DFT results

Compound	Symmetry	System	Functional	Remark	Result
4H-SiC	-	substitutional Be on the Si site, most stable geometry for each charge state	DD-r2SCAN	the spin is unsure; not checked against measurements	relaxation volume (charge 0) 0.0 Å³; slope of the formation energy with tensile biaxial strain in the (001) plane (charge 0) 36 meV/%; slope of the formation energy with tensile strain under uniaxial stress along [100] (charge 0, minimum over orientations) 6 meV/%; slope of the formation energy with tensile strain under uniaxial stress along [100] (charge 0, maximum over orientations) 18 meV/%
InGaZnO₄ in the amorphous phase	-	Zn atom (bonded to 4 O; 3.23 Å from the defect) at interstitial H (charge +1; as a hydroxyl; nearest metals Zn at 2.5 Å, Zn at 2.5 Å, In at 2.6 Å, Zn at 2.7 Å and Ga at 3.1 Å)	r2SCAN	such values missed their lab check; a learned potential made the glass; includes a lasting rearrangement of the glass	quadrupole coupling C_Q of ⁶⁷Zn 17.0 MHz; field-gradient asymmetry η 0.76
intermediate in the aqueous cleavage of the Si-O bond of Si(OH)-O at a corner of the cage Si4O6, whose other corners bear H (a cluster model of SiO2) by OH⁻	-	3 further explicit waters, etchant at 1 mol/L, associative path; at this point: adduct	ωB97M-V/SMD//B3LYP-D4	-	Si-O Wiberg bond order (bond to the leaving group) 0.59; intrinsic atomic orbital charge on the central Si 1.84 e; intrinsic atomic orbital charge on the leaving O -1.01 e
tetragonal TiAl	P4/mmm, #123	carbon trapped by the aluminum vacancy, C coordination: 4 Ti + 1 Al	r2SCAN	not checked against measurements; run without spin, though r2SCAN would give the crystal moments	binding energy of interstitial C to the vacancy (positive if they attract, without zero-point energy) 0.20 eV; binding energy of interstitial C to the vacancy (positive if they attract, with zero-point energy) 0.21 eV
amorphous In-Zn-O with In:Zn = 1:1	-	In atom (bonded to 5 O; 2.73 Å from the defect) at interstitial H (charge +1; as a hydroxyl; nearest metals Zn at 2.4 Å, In at 2.5 Å, Zn at 2.6 Å, In at 2.6 Å and In at 2.7 Å)	r2SCAN	such values missed their lab check, which had only other elements; a learned potential made the glass	quadrupole coupling C_Q of ¹¹⁵In 178 MHz; field-gradient asymmetry η 0.35
Lu-doped wurtzite AlN with Lu on 16.7% of cation sites	-	(0001) growth plane, -2% biaxial strain, disorder represented by a single quasi-random Al₄₀Lu₈N₄₈ supercell	r2SCAN+rVV10	-	density 4.970 g/cm³; effective polar phonon frequency (perpendicular to c) 650 cm-1; effective polar phonon frequency (along c) 577 cm-1
isolated neutral Sr–Ru atom pair	-	zero of energy at infinitely separated atoms, lowest electronic state obtained	scalar-relativistic r2SCAN	not checked against measurements; the basis may hold a barely bound electron too tightly	interaction energy (0.4 Å apart) 4860.2 eV
polar orthorhombic ZrO₂ (space group 29) with a cation-site Ti fraction of 6.25%	-	(111) growth plane, 0% biaxial strain, disorder represented by a single quasi-random Zr₃₀Ti₂O₆₄ supercell	LDA	not checked against measurements	lattice constant a 5.203 Å; lattice constant b 4.992 Å; lattice constant c 5.011 Å
the reaction HF* → F* + H* on Ni/Si-terminated NiSi(010) (axes b < a < c)	-	-	rev-vdW-DF2	the saddle is mainly another motion than the bond's breaking	F-H distance in the transition state (breaking bond) 0.97 Å; magnitude of the transition state's imaginary frequency (rigid slab) 20 cm-1; net Bader charge on the adsorbate in the transition state -0.10 e; zero-point correction to the forward barrier 0.00 eV
formation of OsH(O)₃(OH) from OsO₄ and H₂ via gas-phase addition	-	-	PBE0-D3(BJ)//ωB97X-D3(BJ)	not checked against measurements; a species has a lower, rearranged form	reaction enthalpy at 298 K 55.9 kJ/mol
gaseous C4F10	-	name: decafluorobutane	ωB97M-V//ωB97X-D3(BJ)	-	F 2p share of the orbital emptied by vertical ionization 61 %; C 2p share of the orbital emptied by vertical ionization 32 %; root-mean-square radius of the orbital emptied by vertical ionization 2.0 Å
V_O + N near the interface of a-Al₂O₃ on a-In₃GaZn₂O₈	-	5.2 Å into the a-Al₂O₃ from interface 1	HSE06	one site in one model; not checked against measurements	binding energy (positive if bound) relative to a free N atom (charge +1 before and after) 4.66 eV; binding energy (positive if bound) relative to a free N atom (charge 0 before and after) 6.33 eV